DFT results

An O atom (bonded to 1 In and 3 Ga; 3.73 Å from the defect) at an O vacancy (charge 0; the missing O was bonded to 1 In and 2 Ga; nearest metals In at 1.6 Å, Ga at 1.7 Å, Ga at 2.1 Å, Ga at 3.5 Å and Ga at 3.7 Å) in amorphous indium gallium zinc oxide with an atomic ratio of In:Ga:Zn = 1:2:1 was studied in r2SCAN meta-GGA (remark: such values missed their lab check; a learned potential made the glass), where its electric quadrupole coupling constant C_Q of the O-17 nucleus equals -2.44 MHz and its EFG tensor asymmetry equals 0.67. Within RPBE on r²SCAN+rVV10 geometries, one Rh atom on free-standing monolayer 1H-MoSe2 with one Mo vacancy (remark: the same calculation in r2SCAN+rVV10 missed its lab check) is found to have a depth of the deepest binding site below the free-atom energy (positive if bound) of 7.79 eV, a saddle-point energy for permeation relative to the free atom of -4.01 eV, a relative energy of the deepest site (zero: adatom on pristine sheet) of -5.68 eV and an energy of the penetration transition state referenced to the adatom on the pristine sheet of -1.90 eV. A Zn atom (neighbours O at 2.02, 2.06, 2.07 and 2.12 Å; H at 1.72 Å; nearest metal Zn at 2.82 Å; 1.72 Å from the defect) at an O vacancy holding one H (charge +1; as H on metal; the missing O was bonded to 2 Ga and 1 Zn; nearest metals Ga at 1.8 Å, Ga at 2.0 Å, Zn at 2.7 Å, Zn at 2.9 Å and Zn at 3.2 Å) in a-InGaZnO₄ (cooling rate 3 K/ps) was studied in r2SCAN meta-GGA (remark: not checked against measurements; a learned potential made the glass; without the cell's charged background, about 0.2 eV higher per unit of positive charge; with the core hole its sign may differ), where its initial-state Zn 1s binding energy relative to the average for zinc in the defect-free film equals 0.20 eV and its initial-state Zn 1s core-level binding energy shift relative to the same atom in the defect-free structure equals -0.18 eV. Within r²SCAN+rVV10, a Cl atom (in Cl2HHfO; bonded to Hf; one of 2 alike) of the adsorbed product of the step O-HfCl3* + H2O → O-HfCl2(OH)* + HCl (earlier: HfCl4 binds at O-H and loses Cl as HCl) on α-cristobalite SiO₂(101) surface with 4.9 single silanol groups per nm² (surface concentration Γ = 0.61 nm⁻²) (remark: the product may have lower forms) is found to have a bond length d(Cl-Hf) of 2.34 Å and a Δz above the uppermost heavy atom of the adsorbate-free surface of 2.9 Å. A surface Ni atom (bonded to 6 Al and 4 Ni, and to Cl of the adsorbate; 0.2 Å below the adsorbate-free surface's top heavy atom; one of 2 alike) beside reacted Si2Cl6 (split into Cl5Si2 (on Ni) and Cl (on Al and Ni)) on pristine NiAl(110) (surface concentration Γ = 1.08 nm⁻²) was studied in PBEsol ΔSCF on r²SCAN+rVV10 geometries (remark: its lab check passed, but had no case like this; other products may be lower), where its Ni 2p3/2 BE (vs. EF, one-point calibration to experiment) equals 852.48 eV and its Ni 2p3/2 relative binding energy (substrate line set to zero) equals -0.39 eV. Within r²SCAN+rVV10, the reaction O-H* + MoCl5 → O-MoCl4* + HCl at a full inhibitor layer of methanethiol (bound by MeSH + OH* → CH3S* + H2O; 4.5 per nm²) on amorphous Al2O3 with 7.2 OH per nm² (1.11 nm² cell) (remark: not checked against measurements; one patch of a glass that a learned potential made; the slab has a lower form) is found to have an energy of the transition state with respect to the separated reactants of 0.61 eV, an Ea from the adsorbed state of 2.14 eV, an inhibitor-induced shift in transition-state energy (inhibited minus uninhibited surface, each at its best site) of 1.92 eV, an E(adsorbed products) − E(separated reactants) of -0.78 eV and an energy of the separated products relative to the separated reactants of -0.42 eV. The reaction O-H* + HfCl4 → O-HfCl3* + HCl on amorphous Si₂N₂O with surface coverages of 1.7 nm⁻² for NH₂, 3.4 nm⁻² for OH and 3.4 nm⁻² for NH (surface cell area 1.18 nm²) was studied in rev-vdW-DF2//r²SCAN+rVV10 (remark: r2SCAN+rVV10 missed its lab check on barriers; its edge-sharing tetrahedra may be unusually reactive; one patch of a glass that a learned potential made; the saddle may be that of another motion; the slab has a lower form), where its energy of the transition state with respect to the separated reactants equals -0.74 eV. wurtzite AlN with Ca on 16.7% of the cation sites and Hf on 16.7% of the cation sites ((0001) film at 0% biaxial strain, one quasi-random Al32Ca8Hf8N48 cell) was studied in r2SCAN meta-GGA (remark: the same calculation in r2SCAN+rVV10 missed its lab check), where its electronic dielectric constant in the basal plane equals 4.92 and its ε∞ (E ∥ c) equals 5.09. Within optB88-vdW//rev-vdW-DF2, [CH3][N]1[SiH]2[N]([CH3])[C]12[CH3] adsorbed on Ir(111) (remark: the same calculation in rev-vdW-DF2 missed its lab check on binding energies; a pose with a barely broken bond is lower; some starts fell apart, so it may be short-lived) is found to have an adsorption free energy in the harmonic approximation at 200 °C and 10 Pa of -2.23 eV, an adsorption free energy in the harmonic approximation at 300 °C and 10 Pa of -1.87 eV and an adsorption free energy in the harmonic approximation at 400 °C and 10 Pa of -1.52 eV. Within r²SCAN ΔSCF on r²SCAN+rVV10 geometries, a C atom (in C8H13Pt; bonded to H, 2 C and Pt; one of 4 alike) of reacted Pt(MeCp)Me3 (split into C8H13Pt (on Si) and CH3 (on Si)) on bare NiSi (010) substrate (Pnma axes, b < a, c) (surface concentration Γ = 0.89 nm⁻²) (remark: its lab check passed, but had no case like this; the thin slab distorts; the surface is metastable, as it has a lower form; other products may be lower; the hole is probably overscreened in this small cell; a charge-transfer final state, so the main line may lie higher) is found to have a C 1s BE (vs. EF, one-point calibration to experiment) of 284.67 eV. hafnium atom replacing tungsten in a free-standing 2H-WS₂ monolayer was studied in r²SCAN+rVV10 (remark: such values missed their lab check), where its acceptor level (−1/0) above Ev equals 0.71 eV, its acceptor level (−1/0) below Ec equals 1.26 eV, its defect level ε(0/-1) with respect to the vacuum level equals -5.24 eV, its double acceptor level (−2/−1) above Ev equals 1.77 eV, its double acceptor level (−2/−1) below Ec equals 0.21 eV and its defect level ε(-1/-2) with respect to the vacuum level equals -4.19 eV. the helium–xenon neutral-atom pair in isolation (lowest-lying state found, measured from the free-atom dissociation limit) was studied in scalar-relativistic CCSD(T) (remark: the same calculation in r2SCAN missed its lab check on noble gases' repulsion below 80 eV; less sure, as one determinant describes the pair poorly), where its pair potential V(r) at r = 0.1 Å equals 7221.4 eV and its pair potential V(r) at r = 0.125 Å equals 5004.1 eV. Ta3B2 [P4/mbm] was studied in r²SCAN+rVV10//rev-vdW-DF2 (remark: not checked against measurements), where its E_form equals -0.8 eV per atom. Within rev-vdW-DF2//r²SCAN+rVV10, the etch step (*Si)2(*SiH)Si(OH) + HF(g) + HF(g) → (*Si)2(*SiH)SiF + HF(g) + H2O(g) (HF replacing OH, with a second HF as the proton's relay) on Si(100)-(2×1), with one OH and one H on each dimer, and every OH on the same side of the row (1.18 nm² cell) (remark: r2SCAN+rVV10 missed its lab check on barriers; a barrierless path may exist; a higher saddle may lie on the way; the saddle covers only a later part of the step; the saddle covers only part of the step) is found to have an ETS − E_products(ads) of 0.51 eV. An O atom (bonded to 2 Ga and 1 Zn; 3.37 Å from the defect) at interstitial H (charge +1; as a hydroxyl; nearest metals In at 2.5 Å, In at 2.7 Å, Ga at 3.0 Å, In at 3.2 Å and In at 3.3 Å) in amorphous In-Ga-Zn oxide (In:Ga:Zn = 1:4:1) was studied in r2SCAN meta-GGA (remark: not checked against measurements; a learned potential made the glass; without the cell's charged background, about 0.2 eV higher per unit of positive charge; with the core hole its sign may differ), where its initial-state O 1s binding energy relative to the average for oxygen in the defect-free film equals 0.18 eV and its initial-state O 1s core-level binding energy shift relative to the same atom in the defect-free structure equals 0.02 eV. Within RPBE//rev-vdW-DF2, the reaction WO2I2* → WO2I* + I* on Si-terminated tetragonal WSi2(112) (remark: the saddle is mainly another motion than the bond's breaking) is found to have an apparent activation energy relative to the gas-phase reactant of -1.21 eV. Within RPBE + defect scattering theory, Si vacancy in NbSi2 [P6222] (remark: not checked against measurements) is found to have an average residual resistivity per at.% over crystal directions, dilute limit of 50.4 μΩ cm per at.%. Within r²SCAN+rVV10 on rescaled rev-vdW-DF2 geometries, outward diffusion of O at the Al-terminated γ-TiAl(110) surface (indices of the four-atom cell, the most weakly bound atom of an adsorbed layer of 4.4 O atoms/nm² (3 per cell), with the others left on the surface, from its most stable site up to 2.15 Å deep to that on the surface) (remark: not checked against measurements; the slab may have a lower magnetic state; the shallow and deep sites lie at nearly one depth) is found to have an overall ΔE‡ (no ZPE correction) of 0.93 eV. gaseous Si(CH2Ph)F3 (name: (benzyl)trifluorosilane) was studied in B2GP-PLYP-D3(BJ)//ωB97X-D3(BJ) (remark: not checked against measurements), where its vertical ionisation energy (VIE) equals 9.12 eV and its IE_ad equals 8.84 eV. Y/Ta co-substituted Pca2₁ HfO₂ (Y on 6.25% of cation sites, Ta on 6.25% of cation sites) ((001) film, -2% biaxial strain, one Hf₂₈Y₂Ta₂O₆₄ SQS) was studied in r2SCAN meta-GGA (remark: not checked against measurements), where its orientationally averaged static dielectric constant, clamped cell equals 20.7, its static relative permittivity εr along the film normal at constant strain equals 21.6, its mean high-frequency relative permittivity equals 4.75, its low-frequency dielectric constant along [100], the long axis, at constant strain equals 18.4, its clamped static relative permittivity along b equals 22.0 and its static dielectric constant parallel to the polarization axis c at constant strain equals 21.6. A free-standing 0.64 nm thick (0001) film of Ru [P63/mmc] (3 atomic layers, with 7.9 O atoms/nm² adsorbed in an ordered layer on the top face, 300 K, current along [1-100]) was studied in RPBE on rescaled r²SCAN geometries (remark: not checked against measurements), where its ballistic conductance per unit width for a Fermi level shift of -0.2 eV equals 11.1 G₀/nm, its ballistic conductance per unit width for a Fermi level shift of -0.1 eV equals 11.2 G₀/nm, its ballistic conductance per unit width for a Fermi level shift of +0.1 eV equals 11.2 G₀/nm and its ballistic conductance per unit width for a Fermi level shift of +0.2 eV equals 10.2 G₀/nm. the surface reaction CH₂CH_ads → CH₂_ads + CH_ads at the Al/Sc-terminated (111) surface of Al₃Sc was studied in r²SCAN+rVV10//rev-vdW-DF2 (remark: the same calculation in rev-vdW-DF2 missed its lab check), where its forward barrier Ea,fwd, referenced to the adsorbed reactant equals 0.95 eV. Within ωB97M-V/C-PCM//B3LYP-D4, the aqueous cleavage of the Si-N bond of SiH-NH at a corner of the cage Si4(NH)6, whose other corners bear H (a cluster model of silicon nitride) by acid hydrolysis with H3O⁺ (3 additional explicit waters, etchant concentration 1 mol/L, associative mechanism, alternative to the lowest-energy path located) (remark: this method missed its lab check; rough, as a constrained structure stands in for a saddle; a structure keeps a stray imaginary mode; ωB97M-V's Si-N barriers are far below those from measured etch rates) is found to have a Gibbs free energy barrier at 25 °C (largest rise from the reactants or any preceding minimum) of 5.6 kJ mol⁻¹. Within RPBE + a Boltzmann size-effect model, hexagonal nickel monoantimonide (orientation-averaged, single crystal, diffuse surface scattering (p = 0)) (remark: not checked against measurements; its bulk resistivity comes from a calculation that missed its lab check) is found to have a resistivity at 295 K for a film thickness of 5 nm of 20.5 μΩ cm, a resistivity at 295 K for a film thickness of 10 nm of 15.8 μΩ cm, a resistivity at 295 K for a film thickness of 20 nm of 13.2 μΩ cm and a resistivity at 295 K for a film thickness of 50 nm of 11.8 μΩ cm.